Computed values

We ran rev-vdW-DF2 on solid Y(C12H19N2)(C5H5)2 (C12H19N2 has SMILES CC(C)[N-]C(NC(C)C)=C1C=CC=C1) (molecular crystal, space group P21/c, 4 formula units per primitive cell) and found that its average length of the Y–N bonds is 2.510 angstrom, its average length of the Y–C bonds is 2.744 angstrom, its closest approach of carbon and hydrogen atoms in different molecules is 2.58 angstrom, its shortest intermolecular d(H···H) is 2.23 angstrom and its shortest intermolecular d(C···C) is 3.58 angstrom.